First-principles data

Task: estimate the rev-vdW-DF2 result for the band of the antisymmetric C-H stretch of CH3 bonded to C (mixed with the C-H stretch of CH2 bonded to C and N; 13 modes per cell) at the reacting site after the step O-H* + Hf(NEt2)4 → O-Hf(NEt2)3* + HNEt2 on Q³ α-cristobalite SiO$_2$(101) surface (4.9 SiOH nm⁻²) (1.6 nm² supercell) (remark: not checked against measurements; the product may have lower forms).
Answer: infrared intensity (per cell, field normal to the surface) 72 km/mol